- DEA reaction of an isolated Al(AsH3) molecule yielding Al⁻ and neutral AsH3: B2GP-PLYP-D3(BJ)//ωB97X-D3(BJ) (remark: not checked against measurements) 0 K thermochemical limit for the reaction -0.06 eV
- magnesium and tantalum co-doped AlN, rocksalt phase, at 25% and 12.5% of the cation sites, respectively, zero external stress, random alloy modelled by one Al30Mg12Ta6N48 SQS: r2SCAN+rVV10 (remark: this method missed its lab check) relative energy with respect to the wurtzite phase 97.7 meV per formula unit
- wurtzite AlN (space group P63mc), Pb on Al's site, charge -1, no free-carrier scattering, 1e20 defects/cm³: PBEsol (partly with r2SCAN force constants) + T-matrix and Boltzmann transport (remark: the same calculation in r2SCAN missed its lab check on dopants that give free carriers; the defect's scattering is probably a little low) ⟨τph-def⁻¹⟩ at 2 THz (IFC perturbation only) 1.9 ns⁻¹, ⟨τph-def⁻¹⟩ at 3 THz (IFC perturbation only) 21 ns⁻¹, ⟨τph-def⁻¹⟩ at 4 THz (IFC perturbation only) 240 ns⁻¹, ⟨τph-def⁻¹⟩ at 6 THz (IFC perturbation only) 130 ns⁻¹, ⟨τph-def⁻¹⟩ at 8 THz (IFC perturbation only) 110 ns⁻¹, ⟨τph-def⁻¹⟩ at 12 THz (IFC perturbation only) 83 ns⁻¹
- interstitial O in amorphous In-Ga-Zn oxide (In:Ga:Zn = 2:3:1), at a site where it rests at charge 0 as a peroxide ion, with O bonded to Ga at 2.06 Å, Ga at 2.24 Å, In at 2.28 Å, and O bonded to In at 2.19 Å, In at 2.45 Å, Fermi level at the conduction band minimum, against ½O2: DD-PBE0 (remark: a learned potential made the glass; not checked against measurements, and a related check on crystals missed; a single hole may be bound too weakly; one site in one model) E^f (q = -1) -0.47 eV
- layer of F adatoms on the (211) surface of Rh, slab area 1.07 × 10⁻¹⁴ cm² per cell: rev-vdW-DF2 (remark: the surface itself rearranges; may be far too high, as forms that rebuild the surface were set aside) adlayer formation energy per adsorbate at 22.5/nm², with gas-phase F2 as the reference state -1.97 eV
- encounter complex for gas-phase conversion of IrCl3 and Zn(C2H5)2 into Ir(C2H5)Cl2 and Zn(C2H5)Cl by ligand exchange, S = 1: ωB97X-D3(BJ) d(Ir–Cl) for the bond broken by the reaction 2.32 Å, Ir-Cl Mayer bond order (bond broken by the reaction) 0.63, d(Zn–C) for the bond broken by the reaction 2.40 Å, Zn-C Mayer bond order (bond broken by the reaction) 0.33, separation of the iridium and carbon atoms between which the reaction forms a bond 4.00 Å, Mayer bond order of the new Ir–C bond made by the reaction 0.00
- thermal ALD of RuAl on Al-terminated RuAl(100) from Ru3(CO)12, then Al(CH3CH(CH2)CH3)3, doses: 10 Pa for 2 s then 100 Pa for 10 s, with 5 s purges: a mean-field microkinetic model on optB88-vdW//rev-vdW-DF2 (worse than guessing on published processes) (remark: this model missed its lab check; growth from the precursor alone may be false; the model has no sink for the precursor's carbon, so any that stays limits growth; no growth of RuAl, with solid Al2O3 favoured; that may be false, as this functional puts deposition too far uphill; the co-reactant alone keeps depositing its own metal) net Al GPC at 300 °C 0.00 atoms/nm², net Ru GPC at 300 °C 0.00 atoms/nm²
- α-cristobalite SiO2(101) with 4.9 single silanols per nm², reaction O-HfI3* + H2S → O-HfI2(SH)* + HI (co-reactant's ligand exchange; following O-H* + HfI4 → O-HfI3* + HI; the grafted Hf is bonded to one O and one OH of the surface), 1.63 nm² cell: transition-state theory on RPBE//r2SCAN+rVV10 (remark: r2SCAN+rVV10 missed its lab check on barriers; the products lie above the transition state) log10 of the reaction rate per free site in s⁻¹ from the gas at 1 Torr and 100 °C -9.7, log10 of the reaction rate per free site in s⁻¹ from the gas at 1 Torr and 200 °C -7.4, log10 of the reaction rate per free site in s⁻¹ from the gas at 1 Torr and 300 °C -5.9, log10 of the reaction rate per free site in s⁻¹ from the gas at 1 Torr and 400 °C -4.8, log10[k(100 °C)/s⁻¹], starting from the adsorbed state -1.4, log10[k(200 °C)/s⁻¹], starting from the adsorbed state 1.3
- one Co atom on free-standing monolayer 1T-PtSe2 with two Se vacancies, one in each face and as close as they can be: HSE06+rVV10 on r2SCAN+rVV10 geometries (remark: not checked against measurements; leaving the opening costs more) trans-sheet penetration energy barrier measured from the as-landed position 0.74 eV
- gas-phase reaction Mo(Me-amd)3 + NH3 → Mo(NH2)(Me-amd)2 + HMe-amd, Me-amd: N,N'-dimethylacetamidinato: transition-state theory on r2SCAN-D4//PBE0-D3(BJ) (remark: not checked against measurements; the saddle lies below the separated products; a ground state's spin is unsure; the reactants first form a complex; the barrier from the reactants' complex may be much higher) log10 of the reaction frequency per molecule (s⁻¹) in 100 Pa of co-reactant at 200 °C -2.1, log10 of the reaction frequency per molecule (s⁻¹) in 100 Pa of co-reactant at 300 °C -0.1, log10 of the reaction frequency per molecule (s⁻¹) in 100 Pa of co-reactant at 400 °C 1.4
- single-layer CuInP2S6 with the CuInP2S6 structure, polar mode amplitude set to zero at the polar-phase cell parameters, biaxial strain -1%: r2SCAN+rVV10 (remark: not checked against measurements) total energy minus that of the polar form 221.32 meV per 10-atom cell
- slab model of the cubic ZrO2 (100) surface (Fm-3m, free-standing, 6 cation layers), bare slab, symmetry preserved: r2SCAN+rVV10 (remark: not checked against measurements; keeps its phase only while its symmetry is held; the k-mesh can miss a band edge) ionisation potential averaged over the two faces 6.97 eV, mean of the top- and bottom-surface EAs 4.25 eV, calculated band gap (counting any surface states) 2.72 eV
- the aqueous cleavage of the Si-N bond of Si(NH2)2F-NHSiH3 (a cluster model of silicon nitride) by water, no further explicit waters, etchant at 1 mol/L, associative path: DLPNO-CCSD(T)/CBS//B3LYP-D4 plus ωB97M-V/SMD solvation (remark: this method missed its lab check; probably overstates the barrier, as another protonated group would leave first; ωB97M-V's Si-N barriers are far below those from measured etch rates) ΔG‡ at 25 °C (maximum rise in G from the reactants or any prior minimum) 118.7 kJ/mol, log10 of the Eyring rate constant per bond (s⁻¹) in pure water at 25 °C -8.0
- non-crystalline InGaZnO4, Zn atom (bonded to 5 O; to 4 O without the defect; 3.83 Å from the defect) at an O vacancy holding two H (charge 0; as two H on metals; the missing O was bonded to 3 In and 1 Zn; nearest metals In at 2.1 Å, In at 2.3 Å, Zn at 2.3 Å, In at 2.4 Å and Zn at 2.9 Å): r²SCAN (remark: not checked against measurements; a learned potential made the glass; includes a lasting rearrangement of the glass; with the core hole its sign may differ) initial-state zinc 1s core-electron binding energy minus its mean value in the film without defects 0.01 eV, change in the atom's initial-state Zn 1s binding energy on introducing the defect -0.44 eV
- diamond cubic Si (space group Fd-3m), Mn on Si's site, charge 0, spin 3/2, about C3v symmetry, nucleus: Si with 4 Si at 2.33 to 2.36 Å, 3.85 Å from the atom with the most spin, mean of 3 alike: PBEsol on HSE06 geometries (remark: may be spin-contaminated; the isotropic part lacks core polarization) Si-29 contact hyperfine constant -4.22 MHz, b(²⁹Si) (A∥ = a + 2b) -0.31 MHz
- bare W(110), tetrakis(dimethylamido)hafnium adsorbed on a full inhibitor layer of trimethoxy(propyl)silane (bound by Si(nPr)(OMe)3 → SiC5H13O2* + CH2O* + ½ H2; 2.0 per nm²), less one molecule per cell,, 1.48 nm² cell, gas at 10 Pa: transition-state theory on r2SCAN+rVV10 (remark: not checked against measurements; the reference layer relaxed to a lower form; with estimated vibrations) log₁₀ of the equilibrium fractional surface coverage of the undissociated molecule at 250 °C, reactions excluded -0.2